Calculated properties

r2SCAN gives the MnFe2PtB2 (001) surface (I4_1md) a surface energy per unit area of 2.11 J m⁻².
r2SCAN gives the Mn2C (110) surface (Pnnm) a surface energy per unit area of 1.95 J m⁻².
r2SCAN predicts that the Na2HgO2 (110) surface (I4/mmm) has a surface energy per unit area of 0.32 J m⁻².
r2SCAN gives the CuAl2-type iron digermanide (110) surface a surface energy per unit area of 1.11 J m⁻².
r2SCAN predicts that the KBC2O6 (001) surface (C2) has a surface energy per unit area of 0.40 J m⁻².
r2SCAN+rVV10 gives the Fe7Ge (201) surface (C2/m) a surface energy per unit area of 2.57 J m⁻².
r2SCAN gives the (10-10) surface of Mo2Re2H3 (P-3m1) a surface energy per unit area of 2.53 J m⁻².
r2SCAN gives the (11-1) surface of B4C (Cm) (remark: may be polar) a surface energy per unit area of 3.52 J m⁻².